{"compound": "OH-terminated m-HfO2(-111) (terminal OH: 2.3 nm⁻², bridging OH: 2.3 nm⁻²)", "system": "surface O atom (bonded to Hf, and to P of the adsorbate; 0.1 Å above the adsorbate-free surface's top heavy atom) beside reacted PCl3 (split into Cl2P (on Hf and O) and Cl (on Hf)), coverage = 0.76/nm2", "method": "PBEsol ΔSCF on r2SCAN+rVV10 geometries", "remark": "its lab check passed, but had no case like this; other products may be lower", "O 1s binding energy (referenced to the vacuum level of the adsorbate-free surface, calibrated to one measured line) [eV]": 536.71, "O 1s binding energy shift relative to the substrate peak [eV]": 1.36}
{"compound": "wurtzite beryllium monoxide", "space_group": "P63mc, No. 186", "system": "B-F pair (B_Be–F_O), charge -2, C1 symmetry, local vibrational mode: the only one, mainly a stretch of O-B", "method": "r2SCAN", "remark": "may lie within the host's longitudinal optical band", "fraction of the mode's kinetic energy localized on the defect's B atom": 0.23, "normalized kinetic energy distribution (KED) weight in the mode for a neighboring O atom 1.46 Å away from the defect's B": 0.16, "kinetic energy distribution (KED) fraction for one beryllium atom in the vicinity of the defect": 0.09, "angle between the c axis and the displacement of the defect B atom [degrees]": 39}
{"compound": "reaction MoO2(acac)2* → MoO(acac)2* + O* on Mo(321) precovered with 5.4 CH3 per nm²", "system": "1.67 nm² cell, acac: acetylacetonate", "method": "harmonic transition-state theory on rev-vdW-DF2", "remark": "this method missed its lab check on clean surfaces' barriers; the layer rearranges into a higher form than its reference, and a lower one may exist; the barrier may be far too high, as the path may not begin at the reactant's lowest pose; the search may have missed a lower arrangement of the layer; may be too fast, as any rise to the separated fragments isn't counted", "log10 k_fwd (s⁻¹) at 200 °C": -3.6, "log10 k_fwd (s⁻¹) at 300 °C": -0.5, "log10 k_fwd (s⁻¹) at 400 °C": 1.6}
{"compound": "bare C54-phase TiSi2(001)", "system": "surface Ti atom (bonded to 7 Si, and to 5 C of the adsorbate; 0.4 Å above the adsorbate-free surface's top heavy atom) beside reacted TiCp(NMe2)3 (split into C6H18N3Ti (on Si and Ti) and C5H5 (on Ti)), coverage = 0.64/nm2", "method": "RPBE ΔSCF on r2SCAN+rVV10 geometries", "remark": "its lab check passed, but had no case like this; the thin slab distorts; the surface is metastable, as it has a lower form; other products may be lower", "Ti 2p3/2 binding energy shift relative to the substrate peak [eV]": 0.84}
{"compound": "Ru(C2H5)Cp(CO)2 adsorbed on Ru(10-15) precovered with 8.9 O per nm²", "system": "1.69 nm² surface supercell", "method": "rev-vdW-DF2", "remark": "this method missed its lab check on clean surfaces; the layer rearranges into a higher form than its reference, and a lower one may exist; the layer has a lower arrangement that the search missed; the search may have missed a lower arrangement of the layer; it binds differently on the clean surface", "change in E_ads with respect to the pristine surface (positive = less strongly bound) [eV]": 1.54}
{"compound": "zincblende boron monophosphide", "system": "Ar interstitial", "method": "r2SCAN", "remark": "the spin is unsure; a lower state may be missing", "number of unpaired electrons in the +1 charge state": 1, "number of unpaired electrons in the 0 charge state": 0.0, "local magnetic moment on the Ar atom in charge state +1, within its PAW sphere [Bohr magnetons]": 0.04}
{"compound": "4H-carborundum", "system": "vanadium dopant on a Si site, 4H polytype, charge 0, spin 1/2, on the quasi-cubic site of Si, about Cs symmetry, nucleus: Si with 4 C at 1.87 to 1.90 Å, 3.07 Å from the atom with the most spin, mean of 2 alike", "method": "PBEsol on HSE06 geometries", "remark": "a mean over unlike nuclei or directions; not a gapped ground state in this method; the isotropic part lacks core polarization", "isotropic hyperfine interaction with the ²⁹Si nucleus [MHz]": -30.2, "anisotropic ²⁹Si hyperfine constant b (A∥ = a + 2b) [MHz]": -1.30}
{"compound": "SiF3-NHSiH3 + HF reaction in water (Si–N bond breaking, silicon nitride cluster model)", "system": "no extra explicit waters, [etchant] = 1 mol/L, by an associative mechanism", "method": "DLPNO-CCSD(T)/CBS//B3LYP-D4 plus ωB97M-V/SMD solvation", "remark": "this method missed its lab check; the change with temperature is unreliable; ωB97M-V's Si-N barriers are far below those from measured etch rates", "log10 k (Eyring, per bond, k in s⁻¹, 80 °C, 1 M etchant)": -1.7}